Simulation summary

Formula, Space group, Case, Functional, Remark, Result
c-BAs, -, platinum at an interstitial site (Pt_i), G₀W₀@r²SCAN + r²SCAN relaxation energies, "a lower state may be missing; spin-orbit coupling matters here, and is left out; less sure for a partly filled d or f shell; a charge may not be stable; not converged with the cell's size; not checked against measurements", transition level above valence band (+2/+1) 0.00 eV
reaction [Mo(OH)4(H2O)2] + C6H8O7 ⇌ [Mo(C6H6O7)(OH)2(H2O)] + 3 H2O in aqueous solution, -, "ligand, in any protonation state: citrate", ωB97M-V/SMD//B3LYP-D4 with 12 explicit outer waters, "not checked against measurements, and ωB97M-V/SMD's mean absolute error on binding constants is 2.5 log units", log10 of the equilibrium constant at 25 °C 9.1; standard Gibbs energy of reaction at 25 °C -52.1 kJ/mol
Si2N2O, Cmc2_1, "boron–oxygen complex (B_Si–O_N), charge +1, spin 1/2, about C1 symmetry, nucleus: Si with 1 O at 1.61 Å and 3 N at 1.70 to 1.84 Å, 1.84 Å from the atom with the most spin", DD-PBE0 on HSE06 geometries, -, net spin on the atom (in its Voronoi cell) -0.006 electrons
reaction of adsorbed Al(CH3)2 with adsorbed ZrF4 to adsorbed Al(CH3)2F and adsorbed ZrF3 on Al-terminated D0₂₃-ZrAl3(110), -, -, rev-vdW-DF2, this method puts whole depositions too far uphill, reaction energy (each species adsorbed separately) 0.46 eV
monoclinic ZrO2, P2_1/c, "germanium–hafnium complex (Ge_Zr–Hf_Zr), charge -1, spin 1/2, about C1 symmetry, nucleus: Ge with 3 O at 1.84 to 1.87 Å, part of the defect and with the most spin", DD-PBE0 on HSE06 geometries, this charge is never the stable one; the isotropic part lacks core polarization, isotropic ⁷³Ge hyperfine coupling a -1059 MHz; axial ⁷³Ge hyperfine coupling b (A∥ = a + 2b) -15.3 MHz
carbon interstitial (C_i) in the vicinity of the SiO2–4H-SiC(11-20) interface, -, "4.6 Å from interface 2 in the amorphous SiO2 layer, with 1 O and 1 Si nearest neighbors at charge +2 versus 1 O and 2 Si at charge -2", HSE06, one site in one model; shallow levels aren't counted; includes a wider rearrangement of the stack; its rebonding leaves an atom further out short of a bond, stable charge with the Fermi level at the VBM of 4H-SiC 2 e; stable charge with the Fermi level at the CBM of 4H-SiC -1 e
cluster of 5 Re atoms on Ir(111), -, energetically preferred 3D or upright adsorption geometry, r²SCAN+rVV10, -, shortest Re-Re distance within the cluster 2.44 Å; shortest distance to a surface Ir atom 2.48 Å; net Bader charge on the cluster 1.44 e; net Hirshfeld spin moment on the cluster 0.0 μB; adhesion energy against the free cluster frozen in this shape (positive if bound) 16.27 eV
3C-SiC, F-43m, "tungsten-for-silicon substitution (W_Si), neutral defect with 2 unpaired electrons, concentration 1 × 10²⁰ cm⁻³", r²SCAN + T-matrix and Boltzmann transport, this method missed its lab check; leaves out scattering by the defect's spin or reorientation, mean phonon-defect scattering rate from the mass change alone (2 THz) 3.2 ns⁻¹; mean phonon-defect scattering rate from the mass change alone (3 THz) 39 ns⁻¹; mean phonon-defect scattering rate from the mass change alone (4 THz) 620 ns⁻¹; mean phonon-defect scattering rate from the mass change alone (6 THz) 140 ns⁻¹; mean phonon-defect scattering rate from the mass change alone (8 THz) 66 ns⁻¹; mean phonon-defect scattering rate from the mass change alone (12 THz) 62 ns⁻¹
antipolar o-Hf0.5Zr0.5O2 (Pbca) with 6.25% Ca cation substitution compensated by 3.12% vacancies on the O sublattice, -, "epitaxial constraint: polar phase (111), biaxial strain 0%, orientation of lowest energy for this phase, 1 SQS, Hf15Zr15Ca2O62", HSE06 on r²SCAN+rVV10 geometries, not checked against measurements, energy relative to the polar Pca21 film -11.9 meV per formula unit
BiSbTe3, P2/m, "zirconium-for-antimony substitution (Zr_Sb), chemically ordered alloy", r²SCAN+rVV10 with HSE06 band edges + a hydrogenic model with r²SCAN's band mass, "an unsure finite-size correction; spin-orbit coupling matters here, and is left out; less sure for a partly filled d or f shell; this method missed its lab check", transition level above valence band (+1/0) 0.60 eV; transition level below conduction band (+1/0) 0.00 eV
"a Si dangling bond (backed by one Ge, one O and one Si) near the interface of SiO2 on Si0.5Ge0.5(001) strained to Si", -, "0.7 Å into the Si0.5Ge0.5 from interface 2, total charge 0, reaction: Si-H → H in one of that atom's back bonds", HISS, one path at one site in one model; the same calculation in HSE06 missed its lab check, forward barrier 2.16 eV; reverse barrier 0.11 eV; reaction energy (final less initial state) 2.06 eV
H-passivated Si(100)-2×1 surface made up of H–Si–Si–H dimers, -, "band of the C-C stretch of CH bonded to two C (mixed with the bend of CH bonded to two C; the highest in wavenumber of 4 such; 2 modes per cell) at the reacting site after the step Si-H* + SiPh(OMe)3 → Si-SiPh(OMe)2* + MeOH, simulation cell of 1.2 nm²", rev-vdW-DF2, not checked against measurements; the product may have lower forms, "infrared intensity (per cell, field normal to the surface) 0.2 km/mol"
amorphous indium zinc oxide with an atomic In:Zn ratio of 5:1, -, "O atom (bonded to 4 In; 3.57 Å from the defect) at interstitial H (charge -1; as a hydroxyl; nearest metals Zn at 2.4 Å, In at 2.6 Å, In at 2.9 Å, In at 3.0 Å and In at 3.0 Å)", LAK on r²SCAN geometries, "such values missed their lab check; a learned potential made the glass; the structure isn't a minimum in HSE06; it may ionize in a larger cell; metals trap two of the electrons, and in HSE06 such forms are almost never as stable as charge +1; includes a lasting rearrangement of the glass", quadrupole coupling C_Q of ¹⁷O -1.76 MHz
zinc-blende GaAs, F-43m, "Li on Ga's site, charge -2, Td symmetry", PBEsol at r²SCAN's lattice, -, "mean distance from Li to 4 As neighbours (for the defect's Li, 64-site cell, one k-point) 2.399 Å"
ordered Ga0.25Al0.75P, P-43m, "tin-for-phosphorus substitution (Sn_P), chemically ordered alloy", r2SCAN, -, Bader charge of the Sn atom (defect charge +1) -0.97 e; Bader charge of the Sn atom (defect charge -1) -1.65 e
adsorbed Mg 6-mer on clean rutile-type TiO2(110), -, no reaction with the surface, r²SCAN+rVV10, "this method missed its lab check; a larger cell may hold a lower, longer shape; rests on an intact structure that is metastable against reacting with the surface; depends on the slab's thickness", energy of the heaped or upright form less the flat-lying form 0.20 eV
"initially clean NiSi(010) (Pnma setting, b the shortest axis) after adsorption of 7.1 S/nm²", -, cell area 1.13 nm², r²SCAN+rVV10, "a rebuilt layer, which a real surface needn't reach; the starting surface has a lower form", work function 5.09 eV; change in work function from the unmodified surface 0.31 eV
SiH3SiHSiH3 adsorbed on Si-terminated TaSi2(10-12) precovered with 9.2 Cl per nm², -, A = 1.53 nm², rev-vdW-DF2, "the surface itself rearranges; the layer rearranges into a higher form than its reference, and a lower one may exist; the layer has a lower arrangement that the search missed; may include a further rebuilding of the surface; the layer is metastable", net Bader charge on the adsorbate 0.28 e; work function change on adsorption -0.22 eV; highest harmonic wavenumber of the adsorbate 2183 cm-1
the gas-phase dissociative ionization e⁻ + TeMe(NiPr2) → TeMe + NiPr2⁺ (rearranged) + 2 e⁻, -, -, CCSD(T)//ωB97X-D3(BJ), not checked against measurements, thermochemical threshold energy at 0 K 6.40 eV
amorphous gallium zinc oxide with an atomic Ga:Zn ratio of 5:1, -, "Ga atom (bonded to 4 O; 2.52 Å from the defect) at interstitial H (charge -1; as a hydroxyl; nearest metals Ga at 2.4 Å, Ga at 2.5 Å, Ga at 2.5 Å, Ga at 2.6 Å and Zn at 2.6 Å)", r2SCAN, "not checked against measurements; a learned potential made the glass; metals trap two of the electrons; includes a lasting rearrangement of the glass; without the cell's charged background, about 0.2 eV higher per unit of positive charge; with the core hole its sign may differ", initial-state Ga 1s binding-energy shift (relative to its element's mean in the defect-free film) -0.09 eV; initial-state Ga 1s binding-energy shift (relative to the same atom without the defect) 0.21 eV
"hydroxylated m-HfO2(-111) surface (OH coverage: 2.3 nm⁻² terminal, 2.3 nm⁻² bridging)", -, "band of the bend of OH bonded to two Hf (the highest in wavenumber of 7 such; one mode per cell) at the reacting site before the step O-H* + O-Hf(OH)3* → (O)2Hf(OH)2* + H2O (earlier: HfCl4 binds at O-H and loses Cl as HCl, then H2O replaces the grafted group's Cl with OH, releasing HCl (three times)), simulation cell of 1.3 nm²", PBEsol, not checked against measurements, "infrared intensity (per cell, field normal to the surface) 0.3 km/mol"
TiB2, P6/mmm, "AlB2-type crystal, [2-1-10] shear loading on (0001), cell otherwise free to relax", PBEsol, -, true shear stress (at 21% shear strain) 44.3 GPa; true shear stress (at 24.5% shear strain) 47.1 GPa; true shear stress (at 28% shear strain) 48.5 GPa; true shear stress (at 31.5% shear strain) 48.3 GPa; true shear stress (at 35% shear strain) 47.2 GPa
O3 adsorbed on Ru(0001) already carrying 5.9 CH3 adsorbates per square nanometre, -, A = 1.02 nm², rev-vdW-DF2, "this method missed its lab check on clean surfaces; includes a transfer of charge that depends on the cell, and is probably overstated; an adsorbed state may be short-lived; only a state on top of the layer, and a chemisorbed one may have been missed; it may split as it lands", adsorption energy (negative if bound) -0.93 eV
N_O point defect close to the interface of amorphous Al2O3 on amorphous InGaZnO4, -, "6.6 Å into the amorphous InGaZnO4 from interface 2, at a site bonded to 2 Ga + 1 In + 1 Zn, Fermi level at the VBM of amorphous InGaZnO4, against N2 molecules and O2 molecules", HSE06, one site in one model; includes a wider rearrangement of the stack; not checked against measurements, formation energy (charge -1) 5.84 eV